First-principles data

diamond cubic Si (Fd-3m), Y in an interstitial position (Y_i), charge state 0, total spin 3/2, approximate point group Td (-43m) | r2SCAN on HSE06 geometries (remark: the ground state is unsure; probably depends on the cell's size) | net spin on all the Si atoms: 2.60 electrons | net spin on all the Y atoms: 0.40 electrons